DFT results

With HSE06 on r2SCAN geometries, we obtain for an O atom (of a hydroxyl; neighbours Zn at 2.04 Å (which has 5 O), Ga at 2.06 Å (5 O), Zn at 2.15 Å (6 O); H at 0.972 Å; 0.97 Å from the defect) at interstitial H (charge -1; as a hydroxyl; nearest metals Zn at 2.5 Å, Zn at 2.6 Å, Ga at 2.7 Å, Zn at 2.8 Å and Ga at 3.2 Å) in amorphous InGaZnO4 (cooled at 3 K/ps) (remark: such values missed their lab check; a learned potential made the glass; metals trap two of the electrons, and in HSE06 such forms are almost never as stable as charge +1; includes a lasting rearrangement of the glass) a nuclear quadrupole coupling constant C_Q of ¹⁷O of -6.62 MHz and a quadrupole asymmetry parameter η of 0.62.